{"compound": "Sn₂AsTe", "space_group": "R3m, no. 160", "method": "PET-MAD-S 1.6 (machine-learned potential)", "formation enthalpy [eV atom⁻¹]": -0.08}
{"compound": "Sb₂SSeTe", "space_group": "C2/m, no. 12", "system": "isolated sheet, 1 ML", "method": "HISS", "theoretical lowest direct band-gap energy E_dir [eV]": 1.192}
{"compound": "Co-Ag-Cu compound Co₉AgCu₂", "space_group": "C2/m, no. 12", "system": "gold substituting for copper, 1-in-8 replacement", "method": "r2SCAN+rVV10", "remark": "doubtful: it includes the strain energy of another functional's geometry", "substitution energy E_sub [eV]": 0.31}
{"compound": "YMo₂W₂Cu₃O₁₂", "space_group": "C2/m, no. 12", "method": "r2SCAN", "formation enthalpy [eV atom⁻¹]": -1.87}
{"compound": "NaGaSe₂ (sodium gallium selenide)", "space_group": "I4̄2d, no. 122", "method": "HSE06", "formation enthalpy [eV atom⁻¹]": -0.99}
{"compound": "La₃RhAl₃Ge₂ (lanthanum rhodium aluminum germanide)", "space_group": "P31m, no. 157", "system": "neutral germanium monovacancy, periodic cell with 27 atoms", "method": "r2SCAN", "electronic DOS in a window of about ±0.4 eV centered on the Fermi energy [states/eV per atom]": 0.492}
{"compound": "Pt-Ag compound PtAg", "system": "slab cut parallel to the (110) plane, roughly 8 Å in thickness, corresponding to a {100} face of the cubic parent", "method": "HSE06", "electronic DOS in a window of about ±0.2 eV centered on the Fermi energy [states/eV per atom]": 0.324}
{"compound": "Pb₅SnS₅Te", "space_group": "P3m1, no. 156", "system": "bismuth substituting for tin, 1-in-4 replacement", "method": "HSE06", "theoretical largest energy gap near the Fermi level [eV]": 0.426, "theoretical energy separation between the highest filled and lowest empty states [eV]": 0.000}
{"compound": "Ti-Pt-Zn compound Ti₄PtZn", "space_group": "P4/mmm, no. 123", "method": "LDA", "theoretical bandgap energy [eV]": 0.00}
{"compound": "YAgZrS₄ (yttrium silver zirconium sulfide)", "space_group": "Imma, no. 74", "system": "bismuth substituting for sulfur (next to 1 Ag, 2 Y and 1 Zr), 1-in-16 replacement", "method": "PBEsol", "substitution energy E_sub [eV]": 3.70}
{"compound": "Mg-Y-Pd compound MgYPd", "space_group": "Pnma, no. 62", "system": "(001) surface plane, thickness t = 17.1 Å", "method": "r2SCAN", "workfunction [eV]": 3.09}
{"compound": "La₂Cu₃PtGe₄ (lanthanum copper platinum germanide)", "space_group": "P4̄m2, no. 115", "system": "neutral lanthanum monovacancy, periodic cell with 30 atoms", "method": "PBEsol", "electronic DOS in a window of about ±0.4 eV centered on the Fermi energy [states/eV per atom]": 0.483}
{"compound": "SrLa2ZrO6", "space_group": "R3", "system": "Ta substituting for Zr, 1 in 4", "method": "MS1", "net spin magnetic moment per cell [Bohr magnetons]": 0.999, "max. atomic spin moment m_s [Bohr magnetons]": 0.489}
{"compound": "Mg-Hf-Zr-Pd compound MgHfZrPd", "space_group": "P4mm, no. 99", "system": "(110) surface plane, thickness t = 9.2 Å", "method": "r2SCAN", "surface energy γ [J/m²]": 1.64}
{"compound": "FeSi₄As₃P", "space_group": "P1, no. 1", "method": "SevenNet-l3i5 (machine-learned potential)", "ΔE_mix vs. P1 FeSi₄P₄ and P1 FeSi₄As₄ [meV/atom]": 1.585}
{"compound": "AgCoF₄ (silver cobalt fluoride)", "space_group": "Cmmm, no. 65", "system": "(010) surface plane, thickness t = 14.5 Å", "method": "TASK", "remark": "not the ground state", "net magnetic moment μ [μ_B/atom]": 0.67}
{"compound": "AlB₃P₂As₂", "space_group": "P3m1, no. 156", "system": "(112̄0) surface plane, thickness t = 5.1 Å", "method": "HSE06", "ionisation energy [eV]": 5.72}
{"compound": "RbKZnSi (rubidium potassium zinc silicide)", "space_group": "Amm2, no. 38", "method": "SevenNet-0+D3(BJ) (machine-learned potential)", "Hill shear modulus [GPa]": 6.24, "polycrystalline Young's modulus (Hill) [GPa]": 16.68, "highest zone-center phonon frequency of the computed cell [cm⁻¹]": 315.1, "ν (Hill average)": 0.336, "isotropic aggregate V_P [km/s]": 2.939, "polycrystalline shear wave velocity [km/s]": 1.461}
{"compound": "CaPb", "space_group": "P4/mmm", "system": "(110) surface, 20.1 Å film", "method": "LDA", "workfunction [eV]": 3.28}
{"compound": "Zr2TiGeO8", "space_group": "C2/m", "system": "neutral Zr vacancy, 36-atom cell, from the pure elements", "method": "r2SCAN", "formation energy [eV]": 16.48}
{"compound": "La3Pt2Pd2Ge4", "space_group": "Immm", "system": "neutral La vacancy (14-fold site), 33-atom cell", "method": "PBEsol", "electronic DOS in a window of about ±0.4 eV centered on the Fermi energy [states/eV per atom]": 0.643}
{"compound": "Y₂Zr₂N₃ (yttrium zirconium nitride)", "space_group": "C2/m, no. 12", "method": "PBEsol", "electronic DOS in a window of about ±0.2 eV centered on the Fermi energy [states/eV per atom]": 0.365}
{"compound": "Sb₆S₂Te₇", "space_group": "C2/m, no. 12", "method": "GAM", "hole eff. mass (directional harmonic avg.) [m0]": 0.686}
{"compound": "Mg2AuAg", "space_group": "Fm-3m", "system": "(110) surface, 9.2 Å film", "method": "HSEsol", "workfunction [eV]": 4.15}